Computed values

Task: estimate the r2SCAN+rVV10 on rescaled PBEsol geometries result for the (4 3 1̄) face of W [Im3̄m] (stepped surface with (110) terraces, unreconstructed) (remark: not checked against measurements).
Answer: work function 4.67 eV